Formula & Space group & Theory & ΔH$_f$ [eV/atom] & experimental value \\
\hline
FeTe$_{12}$V$_5$ & P2$_1$/m, No. 11 & r²SCAN+rVV10 & -0.4 & - \\
K$_3$Np$_2$O$_9$Pa & C2, No. 5 & r²SCAN+U & -3.1 & - \\
AgCrTiS4 & P2/m & r2SCAN meta-GGA & -1.1 & - \\
Sr3Pd4Si2 & C2/m & r2SCAN meta-GGA & -0.7 & - \\
Ag$_2$F$_3$ & R-3c, No. 167 & r2SCAN meta-GGA & -1.2 & - \\
RbHf2Cl9 & P2/c & r²SCAN+rVV10 & -2.2 & - \\
Ce$_2$S$_6$TiTl$_2$ & C2/m, No. 12 & r²SCAN+rVV10 & -1.6 & - \\
RhZn$_3$ & I4/mmm, No. 139 & r2SCAN meta-GGA & -0.4 & - \\
C$_8$H$_{10}$BLiO$_{10}$ & P-1, No. 2 & r²SCAN+rVV10 & -0.9 & - \\
F$_6$KPtTl & P-31c, No. 163 & r2SCAN meta-GGA & -2.1 & - \\
VRhPt4 & Cmc21 & r2SCAN meta-GGA & -0.4 & - \\
Pt$_5$Te$_4$ & P2$_1$/c, No. 14 & r2SCAN meta-GGA & -0.3 & - \\
nickel monoaluminide & P2$_1$3, No. 198 & r2SCAN meta-GGA & -0.6 & NiAl (Pm-3m): formation enthalpy = -28.1 kcal/mol (298 K) \\
beta-sodium vanadium oxyphosphate & - & r²SCAN+U & -2.5 & - \\
Mg$_4$Pd$_{15}$Sn & P4/mmm, No. 123 & r2SCAN meta-GGA & -0.5 & - \\
C$_2$H$_9$MnNO$_7$P$_2$ & Cc, No. 9 & r²SCAN+U+rVV10 & -1.2 & - \\
Ca3Ga & P42/n & r2SCAN meta-GGA & -0.3 & - \\
Ag$_3$Cl$_2$Te$_2$ & C2/m, No. 12 & r²SCAN+rVV10 & -0.4 & - \\
Ag$_3$MgZn$_3$ & P6$_3$/m, No. 176 & r2SCAN meta-GGA & -0.1 & - \\
HfRb$_2$Se$_6$Y$_2$ & C2/m, No. 12 & r²SCAN+rVV10 & -1.9 & - \\
AgO$_6$PbSe$_2$ & C2/c, No. 15 & r2SCAN meta-GGA & -0.8 & - \\
La$_2$PdPt$_3$Sn$_2$ & P3m1, No. 156 & r2SCAN meta-GGA & -1.0 & - \\
KZn2Cl5 & P21/m & r²SCAN+rVV10 & -1.6 & - \\
AgIIn$_2$Po$_3$ & Cm, No. 8 & r²SCAN+rVV10 & -0.3 & - \\